First-principles data

We ran DFT-r2SCAN on aluminum on the gallium sublattice at the As-core 30° Shockley partial dislocation in GaAs (F-43m, #216) (Burgers vector 1/6⟨112⟩, line along ⟨110⟩, glide plane (111), core structure: glide set, with its core atoms paired along the line, one defect per 16.0 Å of line) and found that its distance from Al to its nearest atom (at the core, charge 0) is 2.43 Å, its Löwdin charge of Al (at the core, charge 0) is 0.37 e, its distance of its best site from the core's centre (charge 0) is 3.2 Å and its excess Voronoi volume of its best site in the clean core (charge 0) is 5.7 %.